formula; space group; system; method; remark; result; measured
GeSb2Te4; R-3m, rhombohedral; -; DFT-PBEsol; -; "a 4.245 angstrom; c lattice constant 38.72 angstrom; theoretical density 6.813 g/cc; avg. NN distance rNN 2.980 angstrom; minimum interatomic distance 2.932 angstrom"; a = 4.25, c = 41 Å (trigonal), density 6.467 g/cm³ (stable, layered, calculated from lattice parameters)
AlCoFeNi; P4mm, tetragonal; (1 1 0) surface plane, 6.1 Å film; PET-OMat-S (machine-learned potential); -; surface energy 1.8 J/m^2; -
C7NNb8; P-3m1, trigonal; -; AM05; doubtful: it includes the strain energy of another functional's geometry; alloy formation enthalpy from the P63/mmc parent compounds NbN and NbC -8.178 meV/atom; -
GaN; -; (10-10) surface plane, 11.2 Å film; DFT-r2SCAN; -; VBM depth below vacuum 5.9 eV; "GaN (P63mc): ionisation energy 7.5 eV (p-type; sum of electron affinity and band gap)"
CdMgO4Zn2; Pm, monoclinic; -; DFT-PBEsol; -; "vL (polycrystal) 5.436 km s⁻¹; polycrystalline shear wave velocity 2.321 km s⁻¹; elastic Debye temperature θD 328.3 K"; -
wurtzite GaP; P63mc; (11-20) surface, 3.9 Å film; HSE06@PBE; -; VBM depth below vacuum 6.3 eV; GaP (F-43m): ionisation energy 5.83 eV (photothreshold)
S4WZr; P-6m2, hexagonal; neutral Va(W), 24-atom cell; PBE+D3(BJ); doubtful; DOS within ~0.4 eV of EF 0.497 states/eV per atom; -
Cu2LaSi2; I4/mmm, tetragonal; (1 0 0) surface plane, 4.1 Å film; DFT-PBEsol; -; DOS within ~0.2 eV of EF 0.426 states/eV per atom; -
AlGaSb2; R3m, rhombohedral; (11-20) surface plane, 4.4 Å film; PET-OMAD-S (machine-learned potential); -; surface energy 0.5 J/m^2; -
AlGa3P4; Pmm2, orthorhombic; neutral Va(Al), 32-atom cell; DFT-PBE; doubtful: the moment doesn't fit the electron count, so bands are partly filled on this k-mesh; "net magnetic moment of the simulation cell (spin only) 1.881 μ_B; maximum local spin moment 0.135 μ_B"; -
BeO2Zn; P3m1, trigonal; (11-20) surface plane, 4.5 Å film; DFT (LDA); -; conduction band minimum below the vacuum level 3.6 eV; -
In2Ni3Sb2; C2/m, monoclinic; (0 0 1) surface plane, 14.9 Å film; DFT-PBEsol; -; DOS within ~0.2 eV of EF 0.390 states/eV per atom; -